Calculated properties

According to rev-vdW-DF2, an ordered monolayer of the thiol C10H5F17S (R-SH → RS* + ½ H2, R = 1H,1H,2H,2H-perfluorodecyl) on (111) face of bare nickel (coverage 3.21 molecules nm⁻², 1 per surface cell) (remark: not checked against measurements) has a grafting energy per molecule from the vapour onto the ungrafted surface (favourable when negative) of -2.42 eV, an area-normalised energy of reaction between the uncoated substrate and the vapour (negative when exothermic) of -7.8 eV/nm² and a substrate work function before coating of 5.38 eV.

At the rev-vdW-DF2 level, an ordered monolayer of the carboxylic acid C9H18O2 (R-COOH → RCOO* + H*, R = octyl, H* on a surface anion) on clean rutile GeO2 (110) surface (coverage 4.2 molecules nm⁻², 3 per surface cell) (remark: not checked against measurements; sensitive to the slab's thickness; protons moved, so the layer isn't quite the equation's product) shows a grafting energy per molecule from the vapour onto the ungrafted surface (favourable when negative) of -2.34 eV and an area-normalised energy of reaction between the uncoated substrate and the vapour (negative when exothermic) of -9.8 eV/nm².

At the BEEF-vdW on rev-vdW-DF2 geometries level, an ordered monolayer of the sulfonic acid C10H5F17O3S (R-SO3H → RSO3* + H*, R = 1H,1H,2H,2H-perfluorodecyl, H* on a surface anion) on clean rutile SnO2 (110) surface (coverage 3.11 molecules nm⁻², 2 per surface cell) (remark: not checked against measurements; sensitive to the slab's thickness) shows a grafting energy per molecule from the vapour onto the ungrafted surface (favourable when negative) of -2.99 eV.

At the rev-vdW-DF2 level, an ordered monolayer of the thiol C11H25NS (R-SH → RS* + H*, R = 11-aminoundecyl, H* on a surface anion) on bare GaN(10-10) surface (coverage 3.04 molecules nm⁻², 1 per surface cell) (remark: not checked against measurements) shows a grafting energy per molecule from the vapour onto the ungrafted surface (favourable when negative) of -3.64 eV and an area-normalised energy of reaction between the uncoated substrate and the vapour (negative when exothermic) of -11.1 eV/nm².